Simulation summary

rev-vdW-DF2 run on atomic Al adsorbed on Al/Ni-terminated NiAl(110) precovered with 10.7 O per nm², 0.94 nm² cell (remark: this method missed its lab check on clean surfaces) finished: formation energy (against Al(s)) = -1.28 eV, change in adsorption energy from the clean surface (positive if weaker) = -1.46 eV